compound; space group; case; theory; remark; result
non-crystalline In–Ga–Zn oxide with [In]:[Ga]:[Zn] = 2:1:3; -; "O atom (neighbours In at 2.05 Å (which has 5 O), In at 2.07 Å (5 O), In at 2.23 Å (6 O); 2.62 Å from the defect) at an O vacancy (charge +1; the missing O was bonded to 3 In and 1 Zn; nearest metals Zn at 1.9 Å, In at 2.1 Å, In at 2.6 Å, In at 2.6 Å and In at 3.2 Å)"; HSE06 on r²SCAN geometries; "a learned potential made the glass; it may ionize in a larger cell; this form is never the stable one in HSE06"; "l = 0 component of the spin population in the atom's PAW augmentation sphere 0.003 electrons; p-projected spin density integrated over the atomic PAW sphere 0.068 electrons"
gas-phase reaction GeH2(OMe2) → GeH2 + Me2O; -; -; a collision-limit estimate on PBE0-D3(BJ); not checked against measurements; "upper-bound log10 k(p→∞) at 200 °C, with k in s⁻¹ 9.2; upper-bound log10 k(p→∞) at 300 °C, with k in s⁻¹ 10.5; upper-bound log10 k(p→∞) at 400 °C, with k in s⁻¹ 11.4"
Cl segregated to the Σ75 (3 -4 0)/(2 -11 10) asymmetric grain boundary (52.2°) in fcc Cu; -; minimum-energy arrangement found, solute density 8.34 atoms nm⁻²; r2SCAN meta-GGA; "not checked against measurements; the solute changed the boundary's structure"; average segregation energy per solute atom, referenced to the solute's most stable site in bulk Cu (negative = bound) -2.34 eV
reaction Rh(CH2CHCH2)3* + H* → Rh(CH2CHCH2)2* + CH3CHCH2* on the Rh(211) surface; -; -; RPBE//rev-vdW-DF2; "the saddle is only one stage's, and another may be higher; DFT didn't follow the whole path"; activation barrier from reactants adsorbed at infinite separation 1.27 eV
(Ga, La)-codoped w-AlN with Ga on 8.33% and La on 8.33% of cation sites; -; fully relaxed, single Al40Ga4La4N48 SQS; DFT-LDA; not checked against measurements; "cell length a 3.161 Å; unit-cell parameter c 5.065 Å"
non-crystalline In–Ga–Zn oxide with [In]:[Ga]:[Zn] = 1:4:1; -; "O atom (of a hydroxyl; neighbours Ga at 1.86 Å (which has 4 O), Zn at 1.99 Å (4 O); H at 0.984 Å; 0.98 Å from the defect) at interstitial H (charge -1; as a hydroxyl; nearest metals Ga at 2.4 Å, Zn at 2.5 Å, Zn at 2.5 Å, Ga at 2.8 Å and In at 3.0 Å)"; HSE06 ΔSCF on r²SCAN geometries; "a learned potential made the glass; it may ionize in a larger cell; metals trap two of the electrons, and in HSE06 such forms are almost never as stable as charge +1; without the cell's charged background, about 0.2 eV higher per unit of positive charge"; ΔBE(O 1s) relative to the O mean in the defect-free film 1.18 eV
2H-MoS2 (P63/mmc) with V on 4.17% of the Mo sites (7.7×10²⁰ cm⁻³); -; bulk layered crystal, periodic array of neutral dopants, at the undoped r2SCAN+rVV10 lattice, no spin-orbit coupling; TASK on r²SCAN+rVV10 geometries; not checked against measurements; "band velocity renormalization v/v_undoped at the Fermi surface (corrected for Brillouin-zone folding) 0.95; unfolded-band spectral weight at k_F 86 %; contribution of vanadium orbitals to the band on the Fermi surface (FS) 9.9 %; replaced-atom character of the undoped band at the Fermi surface 2.9 %"
Ge; P63/mmc, No. 194; γ-line for a rigid shift of 1/3[-12-10] on the (10-10) plane, cut between adjacent atomic planes with a spacing of 2.31 Å; r2SCAN meta-GGA; not checked against measurements; "γ_us (normal relaxation only) 1475 mJ/m²; normalized displacement at the GSFE curve maximum, with atoms relaxed only normal to the fault plane 0.5; ideal shear strength (atoms relaxed only normal to the slip plane) 12.21 GPa"
electron-attachment-induced cleavage of vapor-phase SiOCl2 into neutral SiCl2 and the atomic oxygen anion; -; -; PBE0-D3(BJ)//ωB97X-D3(BJ); not checked against measurements; thermodynamic threshold (T = 0 K) 3.97 eV
amorphous form of In2O3; -; "In atom (bonded to 4 O; 2.81 Å from the defect) at interstitial H (charge +1; as a hydroxyl; nearest metals In at 2.6 Å, In at 2.6 Å, In at 2.8 Å, In at 2.8 Å and In at 3.5 Å)"; HSE06 on r²SCAN geometries; "such values missed their lab check, which had only other elements; a learned potential made the glass"; indium-115 quadrupolar coupling C_Q 198 MHz
(Ga, Mo) co-doped rutile TiO2 with 2 Ga and 1 Mo on Ti sites in 8 formula units; -; lowest-energy config. found, stress = 0, s.g. Imm2, ideal-rutile axes a ≤ b; DFT-LDA; the same calculation in PBEsol on the r2SCAN+rVV10 structure missed its lab check; "aa component of the electronic dielectric tensor 6.52; b-axis optical permittivity 6.52; clamped-ion dielectric constant in the c direction 7.39"
aqueous cleavage of the Si-P bond of SiH2(OH)-PH2 (a cluster model of phosphorus-doped silicon) by HF2⁻; -; plus 3 explicit H2O, etchant conc. 1 M, proceeding associatively; ωB97M-V/SMD//B3LYP-D4; "this method missed its lab check; rough, as its top isn't a saddle"; "gas-phase electronic contribution to the activation free energy at 25 °C -16.7 kJ mol⁻¹; continuum solvation contribution to ΔG‡ at 25 °C 15.8 kJ mol⁻¹; zero-point energy contribution to the Gibbs free energy of activation at 25 °C 2.9 kJ mol⁻¹; thermal correction to ΔH‡ at 25 °C (ZPE not included) 0.8 kJ mol⁻¹; entropic barrier −TΔS‡ at 25 °C 46.9 kJ mol⁻¹"
gaseous CBr2; -; name: dibromomethylene; r²SCAN-D4//ωB97X-D3(BJ); this method's mean absolute error is over its lab check's limit; vertical IE 9.31 eV
m-HfO2; -; Fe_Hf center, charge -2, spin 2, about C1 symmetry, nucleus: O with 2 Hf at 1.99 to 2.01 Å and 1 Fe at 2.15 Å, 2.15 Å from the atom with the most spin; r²SCAN on HSE06 geometries; in a test radical the isotropic part was over 25% off the all-electron value; "isotropic ¹⁷O HFCC -10.8 MHz; electron–nuclear dipolar coupling constant T for ¹⁷O (A∥ = A_iso + 2T) -2.34 MHz"
PF5 adsorbed on hydroxylated α-cristobalite SiO2(101) with 4.9 single Si–OH groups per nm²; -; coverage 0.61 per nm², reacted: split into POHF4 (with OH from the surface, unbound) and F (on Si), 1 P-F bond opened; r²SCAN+rVV10; "this method missed its lab check; other products may be lower"; adsorption energy of the reacted state relative to the gas-phase molecule (negative if exothermic) -1.12 eV
atomic O adsorbed on Ru(0001) precovered with 1.3 dmpd per nm²; -; 1.59 nm² cell, dmpd: 2,4-dimethylpentadienyl; optB88-vdW//rev-vdW-DF2; the same calculation in rev-vdW-DF2 missed its lab check on clean surfaces; formation energy relative to H2O(g) and H2(g) -0.63 eV